First-principles data

We ran r²SCAN, for the best-conducting or the mean polarisation on NbSe2 (P6_3/mmc, hexagonal) (wavelength: 633, thickness: 200) and found that its ħω_p of the lowest plasmon (most conductive polarisation or polarisation average) is 20.58 eV.

We ran r²SCAN, for the best-conducting or the mean polarisation on PdHfSb (Pnma, orthorhombic) and found that its ħω_p of the lowest plasmon (most conductive polarisation or polarisation average) is 17.78 eV.

When NaSb (P4/mmm, tetragonal) (wavelength: 288, thickness: 10) is calculated with r²SCAN, for the best-conducting or the mean polarisation, the ħω_p of the lowest plasmon (most conductive polarisation or polarisation average) is 3.67 eV.

When SnBaGeH (P4/nmm, tetragonal) is calculated with r²SCAN+rVV10, for the best-conducting or the mean polarisation, the ħω_p of the lowest plasmon (most conductive polarisation or polarisation average) is 11.42 eV.

When Sn2In2Hg (P2_1/m, monoclinic) is calculated with r²SCAN+rVV10, for the best-conducting or the mean polarisation, the ħω_p of the lowest plasmon (most conductive polarisation or polarisation average) is 11.95 eV.

We ran r²SCAN, for the best-conducting or the mean polarisation on SrTl4 (I4/m) and found that its ħω_p of the lowest plasmon (most conductive polarisation or polarisation average) is 10.03 eV.

We ran PBEsol, for the best-conducting or the mean polarisation on ZnAuY (Pnma, orthorhombic) (wavelength: 633, thickness: 10) (remark: above a zero of ε1 at 4.04 eV that is too damped to count) and found that its ħω_p of the lowest plasmon (most conductive polarisation or polarisation average) is 12.73 eV.

We ran r²SCAN, for the best-conducting or the mean polarisation on IrOBr2 (Immm, orthorhombic) and found that its ħω_p of the lowest plasmon (most conductive polarisation or polarisation average) is 3.23 eV.

When Au2Ca (Imma, orthorhombic) is calculated with r²SCAN+rVV10, for the best-conducting or the mean polarisation, the ħω_p of the lowest plasmon (most conductive polarisation or polarisation average) is 8.24 eV.

We ran r²SCAN, for the best-conducting or the mean polarisation on Al3AuMg2 (Cmcm, orthorhombic) and found that its ħω_p of the lowest plasmon (most conductive polarisation or polarisation average) is 14.25 eV.

We ran r²SCAN, for the best-conducting or the mean polarisation on CuYCl (P-3m1, trigonal) and found that its ħω_p of the lowest plasmon (most conductive polarisation or polarisation average) is 2.28 eV.

We ran r²SCAN, for the best-conducting or the mean polarisation on CdAuSb (F-43m, cubic) and found that its ħω_p of the lowest plasmon (most conductive polarisation or polarisation average) is 10.88 eV.

We ran r²SCAN+rVV10, for the best-conducting or the mean polarisation on Pt2Ba3Sb2 (R-3m, rhombohedral) (remark: above a zero of ε1 at 0.60 eV that is too damped to count) and found that its ħω_p of the lowest plasmon (most conductive polarisation or polarisation average) is 10.08 eV.

We ran r²SCAN, for the best-conducting or the mean polarisation on SnCa (P4/mmm, tetragonal) and found that its ħω_p of the lowest plasmon (most conductive polarisation or polarisation average) is 12.38 eV.

When Zn3Mo (Pm-3m, cubic) is calculated with r²SCAN, for the best-conducting or the mean polarisation, the ħω_p of the lowest plasmon (most conductive polarisation or polarisation average) is 15.45 eV.

When Sn2Pd2Mg (P-4m2, tetragonal) is calculated with r²SCAN, for the best-conducting or the mean polarisation, the ħω_p of the lowest plasmon (most conductive polarisation or polarisation average) is 7.20 eV.

We ran r²SCAN+rVV10, for the best-conducting or the mean polarisation on Al2Pt2Ba (P4/nmm, tetragonal) (remark: above a zero of ε1 at 3.12 eV that is too damped to count) and found that its ħω_p of the lowest plasmon (most conductive polarisation or polarisation average) is 12.26 eV.

We ran r²SCAN+rVV10, for the best-conducting or the mean polarisation on Ga3Sr (Cmcm, orthorhombic) (wavelength: 633, thickness: 10) and found that its ħω_p of the lowest plasmon (most conductive polarisation or polarisation average) is 12.69 eV.

We ran PBEsol, for the best-conducting or the mean polarisation on Th2BiN2 (I4/mmm, tetragonal) (wavelength: 633, thickness: 10) and found that its ħω_p of the lowest plasmon (most conductive polarisation or polarisation average) is 1.54 eV.

When HfTa10O25 (P-4m2) (wavelength: 633, thickness: 10) is calculated with r²SCAN, for the best-conducting or the mean polarisation, the ħω_p of the lowest plasmon (most conductive polarisation or polarisation average) is 2.02 eV.

When shandite-type Pb2Pd3Se2 is calculated with r²SCAN+rVV10, for the best-conducting or the mean polarisation (remark: above a zero of ε1 at 0.66 eV that is too damped to count), the ħω_p of the lowest plasmon (most conductive polarisation or polarisation average) is 14.17 eV.

When NbZr2P3 (P6_3/mmc, hexagonal) (wavelength: 633, thickness: 10) is calculated with PBEsol, for the best-conducting or the mean polarisation (remark: above a zero of ε1 at 2.81 eV that is too damped to count), the ħω_p of the lowest plasmon (most conductive polarisation or polarisation average) is 19.26 eV.

When Pd2CaSi2 (I4/mmm, tetragonal) is calculated with r²SCAN, for the best-conducting or the mean polarisation, the ħω_p of the lowest plasmon (most conductive polarisation or polarisation average) is 14.47 eV.

We ran r²SCAN, for the best-conducting or the mean polarisation on LiCuAl2 (Fm-3m) (remark: above a zero of ε1 at 0.85 eV that is too damped to count) and found that its ħω_p of the lowest plasmon (most conductive polarisation or polarisation average) is 15.40 eV.